DFT results

When the reaction Sn* + 4 F* + 2 CO(g) → Sn vacancy + SnF4(CO)2(g) at a top Sn atom (originally bonded to 5 O and 1 F) on fluorinated (110) face of rutile-phase SnO₂ carrying 9.3 fluorine atoms per square nanometer (1.29 nm² supercell) is calculated with rev-vdW-DF2//r2SCAN+rVV10 (remark: not checked against measurements; sensitive to the slab's thickness), the ΔE_rxn per atom removed (overall reaction) is 4.25 eV. We ran HSE06 ΔSCF on r2SCAN+rVV10 geometries on an N atom (in C5H14NOSn; bonded to 2 C and Sn, and to Ga of the surface) of the adsorbed product of the step O-Sn(iPr)(NMe2)2* + H2O → O-Sn(iPr)(NMe2)(OH)* + HNMe2 (earlier: Sn(iPr)(NMe2)3 binds at O-H and loses NMe2 as HNMe2) on amorphous InGaZnO4 with 6.9 OH per nm² (coverage 0.86 per nm²) (remark: not checked against measurements; one small patch, and a learned potential made the glass; the surface is metastable, as it has a lower form; the product may have lower forms) and found that its core-level N 1s binding-energy shift (relative to N bonded to 2 C and Sn in gaseous Sn(iPr)(NMe2)3) is 0.66 eV. We ran LAK on r2SCAN geometries on an O atom (bonded to 3 In and 1 Zn; to 3 In without the defect; 3.33 Å from the defect) at interstitial H (charge -1; as H on metal; nearest metals Zn at 1.6 Å, Ga at 1.7 Å, Ga at 3.2 Å, Ga at 3.5 Å and Zn at 3.6 Å) in amorphous In-Ga-Zn oxide (In:Ga:Zn = 2:3:1) (remark: such values missed their lab check; a learned potential made the glass; usually not the lowest form at this charge) and found that its C_Q(¹⁷O) is 1.36 MHz. We ran r²SCAN on a complex of a substitutional Au atom and Li in an interstitial position in diamond cubic Si (space group Fd-3m) (spin-polarized, total moment 3 μB at charge state +1 and 2 μB at charge state 0) (remark: the spin is unsure; a lower electronic state was found; such energies were too low in their lab check) and found that its vertical PL energy, conduction band electron captured by the defect at q = +1 is 0.61 eV, its vertical optical ionization energy, electron to the conduction band, initial charge state 0 is 0.75 eV and its vertical valence-band-to-defect transition energy, initial charge +1 is 0.16 eV. We ran TASK on a Ga vacancy close to the interface between an amorphous Al₂O₃ layer and the amorphous InGaZnO₄ beneath it (z = 2.2 Å into amorphous InGaZnO₄, with z = 0 at interface 1) (remark: one site in one model; the glass itself may hold the carrier; includes a wider rearrangement of the stack; an unsure charge correction; the same calculation in HSE06 missed its lab check) and found that its ε(+1/-1) − E_VBM, a-InGaZnO₄ is 0.65 eV and its ε(0/-1) − E_VBM, a-InGaZnO₄ is 0.05 eV. When a complex of a S dopant on an O site and a Ga vacancy in monoclinic Ga₂O₃ (with the Ga site 4-coordinated by O (⟨d⟩ = 1.84 Å) and the O site 3-coordinated by Ga (⟨d⟩ = 1.91 Å), net spin moment 1 μ_B at q = -2, 0 μ_B at q = -3) is calculated with HSE06 (remark: one charge is never the lowest (negative U); the host also self-traps holes; such values missed their lab check), the FWHM at 0 K of the luminescence from hole capture by a centre of charge -3 is 0.49 eV. We ran RPBE on r2SCAN geometries on a Sc dopant on a Si site in cubic NiSi₂ (space group Fm-3m) (rich limits from the elemental reference phases or the onset of spontaneous vacancy formation, neglecting secondary compound phases) (remark: not checked against measurements) and found that its solution energy of Sc under Ni-rich conditions, relative to bulk Sc is -1.04 eV and its solution energy of Sc under Si-rich conditions, relative to bulk Sc is -0.57 eV. When an ordered alloy with Y on 1 of 4 Al sites in AlN (space group P63mc) (wurtzite structure, neutral Al3YN4 cell of symmetry P3m1, Y fills whole (0001) planes, in tension along [0001], other stresses relaxed) is calculated with r²SCAN (remark: the cell distorts with no load, and only one orientation of that was followed; a plane has slipped, so the cell is no longer wurtzite), the longest Y-N distance at maximum stress among pairs that are neighbours in the undeformed lattice is 2.17 Å.